DFT results

We ran PBEsol on a neutral N vacancy (site 2 of 8) in SiGe5N8 (Pm) (28-atom cell, from the pure elements) (remark: doubtful) and found that its formation energy E_f is 2.7 eV.